Q: What does DFT (LDA) give for MgCuSTe (Cc) (remark: doubtful: it includes the strain energy of another functional's geometry)?
A: The excess enthalpy over a mechanical mixture of I-42d Cu<sub>2</sub>STe and I-42d Mg<sub>2</sub>STe is 81.65 meV per atom.